We ran r2SCAN+rVV10 on the reaction SbH3(g) → SbH2* + H* (dissociative adsorption) at two top atoms that face each other across a trough (bare Si and bare Si) on otherwise H-covered Si(110) (1.25 nm² cell) (remark: this method missed its lab check on barriers; no saddle was found) and found that its activation barrier (from the start of the path) is 0.00 eV. When the reaction GeH3CH3(g) → GeH2CH3* + H* (dissociative adsorption) at neighbouring atoms of two dimers in one row (bare Ge and bare Ge) on 2×1-reconstructed clean Ge(001) (2.56 nm² simulation cell) is calculated with rev-vdW-DF2//r2SCAN+rVV10 (remark: r2SCAN+rVV10 missed its lab check on barriers), the activation barrier (from the adsorbed state) is 0.64 eV, the transition-state energy (relative to the separated reactants) is 0.19 eV, the reverse barrier is 1.39 eV and the overall barrier (largest rise from any state to a later one) is 0.64 eV. We ran HSE06-D3(BJ)//r2SCAN+rVV10 on the reaction WF6 → WF5* + F* (dissociative adsorption) on bare siloxane-terminated α-quartz SiO2(0001) (computational cell spanning 1.44 nm^2) (remark: r2SCAN+rVV10 missed its lab check on barriers; may be largely strain) and found that its activation barrier (from the adsorbed state) is 2.73 eV, its transition-state energy (relative to the separated reactants) is 2.40 eV and its overall barrier (largest rise from any state to a later one) is 2.73 eV. We ran HSE06-D3(BJ)//r2SCAN+rVV10 on the etch step (*N)2(*NH)ZrF + HF(g) + H2O(g) → (*N)2ZrF2···*NH2 + H2O(g) (HF adding across the Zr-N back bond (to *NH), with H2O as the proton's relay; Zr in place of the reacting Si atom; the site also has a dative bond to *NH) on β-Si3N4(0001) with 6.0 NH2 and 6.0 NH per nm² (1.50 nm² cell) (remark: r2SCAN+rVV10 missed its lab check on barriers; a proton is already shared or passed in the adsorbed state) and found that its activation barrier (from the adsorbed state) is 0.57 eV.